crystal  symmetry  theory  remark  result
Mg(HF2)2  P4/nbm  r2SCAN+rVV10  -  calculated band gap 8.57 eV
CsLaHfO4  #129  r2SCAN  -  net magnetization 0.00 μ_B/atom
Cu3FeS4  #121  PBE  -  ΔHf -0.30 eV per atom
Ti2TcO6  #136  r2SCAN+U  -  mass per unit volume 5.00 g cm⁻³; decomposition energy (negative if stable) 12 meV atom⁻¹
KMnCl3  #62  a study of an altermagnet's splitting in HSE06 (with r2SCAN+U+rVV10's k-mesh correction)  -  HSE06 mean altermagnetic band splitting 0.005 eV
PdRuF7  #11  r2SCAN+rVV10  -  ΔHf -1.73 eV per atom
Ac2VTcO6  #148  r2SCAN  -  mass per unit volume 8.96 g cm⁻³; cohesion energy 6.45 eV per atom
NaAg2F6  #1  r2SCAN  -  net magnetization 0.00 μ_B/atom
LuFe2Ge2  I4/mmm  r2SCAN  -  net magnetization 1.05 μ_B/atom
Si2H6S  #102  r2SCAN+rVV10  -  net magnetization 0.00 μ_B/atom
PrPt3Be  #99  PBE  -  shear modulus of elasticity 47.9 GPa; E-modulus 129 GPa
K4O(O2)  #12  HSE06  -  calculated band gap 3.43 eV
SrCaFe2O4  #123  r2SCAN+U+rVV10  -  mass per unit volume 4.86 g cm⁻³; decomposition energy (negative if stable) 42 meV atom⁻¹
La3Sb2Te  Immm  r2SCAN  -  net magnetization 0.00 μ_B/atom
ReAl  #129  r2SCAN  -  shear modulus of elasticity 161 GPa; E-modulus 394 GPa
BaPb2I6  R-3m  HSE06+D3  -  calculated band gap 2.88 eV
Ba3BiGaO3  #176  r2SCAN  -  ΔHf -2.15 eV per atom
SrNiTi2O6  R3  r2SCAN+U  -  mean atomic volume 11.4 Å³ per atom
Ir2Te3  #60  r2SCAN+rVV10  the crystal is unstable  energy release (−ΔE) on reactive uptake of O2 3.40 eV per molecule
CrRhTe2  #164  r2SCAN  -  mass per unit volume 7.93 g cm⁻³; decomposition energy (negative if stable) 96 meV atom⁻¹; cohesion energy 3.68 eV per atom; N(EF) 0.62 per eV per atom
SrMnN2  #122  r2SCAN  -  maximum magnetic moment on an individual atom 2.50 μB; magnetization 0.62 T; absolute spin polarisation at the Fermi level 100 %; energetic preference for ferromagnetism over the lowest-lying alternative ordering 10 meV per magnetic atom
NiO(OH)  #164  r2SCAN+U  -  net magnetization 0.25 μ_B/atom
Mn2FeRuGe2  P-4m2  r2SCAN  -  ΔHf -0.18 eV per atom
HfClF3  #107  r2SCAN  -  r2SCAN electronic dielectric constant 2.44